Simulation summary

Task: estimate the DFT (PBEsol) result for the band of the umbrella of CH3 bonded to Si (3 modes per cell) at the reacting site after the step O-H* + SiMe3(NMe2) → O-SiMe3* + HNMe2 on α-quartz SiO2(0001) (9.7 geminal silanols nm⁻²) (simulation cell of 1.4 nm²) (remark: such values missed their lab check in r2SCAN+rVV10; the product may have lower forms).
Answer: intensity-weighted band center in the harmonic approximation 1210 cm⁻¹

Q: What does r2SCAN+rVV10 give for the band of the O-H stretch of hydrogen-bonded OH bonded to Al and In (one mode per cell) at the reacting site after the step O-AlCl2* + H2O → O-AlCl(OH)* + HCl (earlier: AlCl3 monomer binds at O-H and loses Cl as HCl) on amorphous InGaZnO4 slab bearing 6.9 OH per square nanometer of surface (simulation cell of 1.2 nm²) (remark: such values missed their lab check in r2SCAN+rVV10; one small patch, and a learned potential made the glass; noisy force constants; the product may have lower forms)?
A: The wave number (harmonic) is 3307 cm⁻¹ and the harmonic freq. (deuterated, H → D) is 2409 cm⁻¹.

Task: estimate the rev-vdW-DF2 result for the band of the antisymmetric deformation of CH3 bonded to N (the higher in wavenumber of 2 such; 2 modes per cell) at the reacting site before the step NMe2* + H* → HNMe2 (earlier: HNMe2 dissociates at a bond to H) on clean (111) surface of iridium (simulation cell of 1.0 nm²) (remark: such values missed their lab check in r2SCAN+rVV10).
Answer: intensity-weighted band center in the harmonic approximation 1417 cm⁻¹

Q: What does r2SCAN+rVV10 give for the band of the antisymmetric Mo-F stretch of F bonded to Mo (one mode per cell) at the reacting site after the step O-H* + MoF6 → O-MoF5* + HF on HfO2(-111) (monoclinic, hydroxylated, terminal OH 2.3/nm², bridging OH 2.3/nm²) (simulation cell of 1.3 nm²) (remark: such values missed their lab check in r2SCAN+rVV10; other bonds also changed, which the equation doesn't show; the product may have lower forms)?
A: The wave number (harmonic) is 642 cm⁻¹ and the harmonic freq. (deuterated, H → D) is 637 cm⁻¹.

Task: estimate the PBEsol at r2SCAN's lattice result for the Be_Ga–As_N pair in hexagonal gallium nitride (charge +1, Cs symmetry, local vibrational mode: the 3rd highest of 7, mostly of atoms other than the defect's Be, in a phonon gap) (remark: its lab check passed, but had no case like this; the structure may be metastable in r2SCAN; the structure changed as it relaxed).
Answer: wave number within the harmonic approximation 502 cm⁻¹

Q: What does rev-vdW-DF2 give for the band of the symmetric Ru-O stretch of O bonded to three Ru (one mode per cell) at the reacting site after the step OMe* → O* + CH3* (earlier: OMe is adsorbed alone) on bare Ru(0001) (1.0 nm² cell) (remark: such values missed their lab check in r2SCAN+rVV10; the product may have lower forms)?
A: The wave number (harmonic) is 508 cm⁻¹.

Q: What does DFT (PBEsol) give for the band of the symmetric Ga-C stretch of CH3 bonded to Ga (one mode per cell) at the reacting site after the step Ga(CH3)3(g) → Ga(CH3)2* + CH3* (at two bonded surface atoms (bare Si and bare Si)) on otherwise H-terminated Si(110) (simulation cell of 1.3 nm²) (remark: the product may have lower forms)?
A: The wave number (harmonic) is 529 cm⁻¹.

Task: estimate the r2SCAN+rVV10 result for the band of the scissor of NH2 bonded to Si (one mode per cell) at the reacting site before the step N-HfCl3* + N2H4 → N-HfCl2(NHNH2)* + HCl (earlier: HfCl4 binds at N-H and loses Cl as HCl) on (0001)-oriented β-Si3N4 with 6.0 NH2 and 6.0 NH surface species per nm² (simulation cell of 1.5 nm²) (remark: such values missed their lab check in r2SCAN+rVV10).
Answer: wave number (harmonic) 1554 cm⁻¹ and harmonic freq. (deuterated, H → D) 1170 cm⁻¹

Q: What does RPBE give for the Si_Ge–Si_Ge pair in diamond-cubic germanium (at the measured lattice, charge 0, D3d symmetry, local vibrational mode: the 3rd highest of 3, shared by the defect's Si and Si, 2-fold degenerate)?
A: The harmonic mode frequency ω (64-site supercell, Brillouin zone sampled at one point) is 358 cm⁻¹.

Task: estimate the DFT (PBEsol) result for the H_i–v_W pair in 2H-tungsten diselenide [P6_3/mmc, No. 194] (2H polytype, at the measured lattice, charge -2, Cs but nearly C2v symmetry, local vibrational mode: the 2nd highest of 3, an asymmetric W-H-W stretch).
Answer: wave number within the harmonic approximation 1166 cm⁻¹

Q: What does DFT (PBEsol) give for the band of the bend of SiH bonded to two Ge and Si (2 modes per cell) at the reacting site after the step SiH3CH3(g) → SiH2CH3* + H* (at the two atoms of one dimer (bare Si and bare Si)) on clean (001) surface of Si0.25Ge0.75, 2×1-reconstructed (simulation cell of 2.5 nm²) (remark: the product may have lower forms)?
A: The intensity-weighted band center in the harmonic approximation is 573 cm⁻¹.

Task: estimate the r2SCAN+rVV10 result for the band of the skeletal bend at C bonded to three C and Ru (the 3rd highest in wavenumber of 3 such; 2 modes per cell) at the reacting site after the step Ru(dmbd)(CO)3 → Ru(dmbd)(CO)2* + CO* (dmbd = 2,3-dimethylbutadiene) on clean (110) surface of molybdenum (simulation cell of 1.1 nm²) (remark: such values missed their lab check in r2SCAN+rVV10; the product may have lower forms).
Answer: intensity-weighted band center in the harmonic approximation 434 cm⁻¹ and harmonic freq. (deuterated, H → D) 387 cm⁻¹